Simulation summary

Within r2SCAN+rVV10, HfRb2Se3 (Cmcm, no. 63) is found to have a m_h* along c of 0.24 m_0, a hole eff. mass (b direction) of 1.4 m_0 and a m_h* along a of 20 m_0. C5H6N3Br (P-1, no. 2) was studied in r2SCAN+rVV10, where its effective mass of holes at an angle of 16° to [01−1] equals 5.2 m_0, its hole effective mass at 11 degrees from the crystallographic a direction equals 16 m_0 and its effective mass of holes at an angle of 13° to [1−1−1] equals 21 m_0. TmYO2CN2 (P3m1, no. 156) was studied in DFT (r2SCAN), where its ab-plane hole mass equals 2.8 m_0 and its m_h* along c equals 3.6 m_0. Within r2SCAN+rVV10, TiGaBa2S5 (Cmc21, no. 36) is found to have a m_h* along a of 2.7 m_0.